{"formula": "rock-salt NiO", "case": "start: r²SCAN", "xc": "G₀W₀@r2SCAN", "fundamental gap from single-shot GW on top of r²SCAN [eV]": 3.66, "G0W0/r2SCAN lowest spin-allowed direct bandgap [eV]": 4.00, "splitting between majority- and minority-spin conduction band minima in r²SCAN-based G0W0 [eV]": 0.00, "valence band edge spin splitting (G0W0 on r2SCAN) [eV]": 0.00, "experiment": "band gap 4.0 eV (NaCl type)"}